DFT results

## clean (100) surface of TiN, trimethylgallium adsorbed, in-plane cell area 1.16 nm²
RPBE//r2SCAN+rVV10 results
remark: not checked against measurements
molecular adsorption energy, E(surface + molecule) − E(surface) − E(molecule): 0.11 eV

## α-quartz SiO2(0001) with 9.7 geminal OH groups per nm², etch step (*O)2Si(OH)2 + HF(g) → (*O)2SiF(OH) + H2O(g) (HF replacing OH), 1.44 nm² slab cell
rev-vdW-DF2//r2SCAN+rVV10 results
remark: not checked against measurements
ΔE_ads before reaction (negative if bound): -0.55 eV
energy change of reaction, separated reactants to products after desorption: 0.02 eV
minimum ΔE_rxn over the sites sampled (separated reactants → separated products): -0.07 eV
energy change from the separated reactants to the products as adsorbed, desorption not included: -0.51 eV
desorption energy of the product molecule: 0.53 eV

## Si-Si scission by F⁻(aq) (Si model cluster: SiHF2-SiH3), 3 extra explicit H2O, [etchant] = 1 M, associative pathway
ωB97M-V/SMD//B3LYP-D4 results
remark: this method missed its lab check
gas-phase electronic component of the free-energy barrier at 25 °C: 93.8 kJ/mol
continuum solvation correction ΔΔG_solv to the free-energy barrier at 25 °C: -28.7 kJ/mol
zero-point vibrational energy (ZPVE) contribution to the Gibbs energy of activation at 25 °C: -3.2 kJ/mol
ΔH_therm contribution to ΔG‡(25 °C): -4.0 kJ/mol
ΔG‡ − ΔH‡ at 25 °C (entropic term, −TΔS‡): 7.8 kJ/mol

## F on O's site in amorphous In-Ga-Zn oxide (In:Ga:Zn = 4:2:3)
r2SCAN meta-GGA results
remark: a learned potential made the glass; not checked against measurements; some of its traps are shallow in r2SCAN, and may ionise in a larger cell
std. dev. of the charge-state transition level ε(+1/-1) over sites: 0.18 eV

## NaTl-type LiZn in Fd-3m
r2SCAN + Boltzmann transport results
remark: this method missed its lab check
electron mean free path λ at 295 K, from the ρλ product and the phonon-limited resistivity: 11.7 nm
current-weighted electron mean free path at 295 K: 12.2 nm

## 1H-AlCaSi, relaxed using the r2SCAN functional
HSE06 hybrid DFT results
G/A (ballistic) across (0001): 0.299 ×10¹⁵ S/m²
G/A (ballistic) across (10-10): 0.421 ×10¹⁵ S/m²
G/A (ballistic) across (11-20): 0.417 ×10¹⁵ S/m²
G/A (ballistic) across (10-11): 0.394 ×10¹⁵ S/m²

## gaseous MoCl5(NH2), name: amidopentachloromolybdenum
B2GP-PLYP-D3(BJ)//ωB97X-D3(BJ) results
remark: not checked against measurements
ionization energy without geometry relaxation: 10.40 eV
vertical electron affinity (VEA): 3.62 eV

## gaseous IrS2⁻, singlet, anion of: iridium disulfide
ωB97X-D3(BJ) results
harmonic vibrational frequency of mode 1 of 3 (ascending order): 74 cm⁻¹
harmonic vibrational frequency of mode 2 of 3 (ascending order): 534 cm⁻¹
harmonic vibrational frequency of mode 3 of 3 (ascending order): 547 cm⁻¹